{"formula": "CaZn", "sg": "Pm-3m, #221", "xc": "optB88-vdW", "remark": "doubtful", "ΔE (vs. Cmcm phase) [meV/atom]": 34.54}